First-principles data

ThCr2Si2-type ScCo2Si2, Pt(Co) center, 1/10 substitution by GGA-PBE => DOS within ~0.4 eV of EF 0.539 states/eV per atom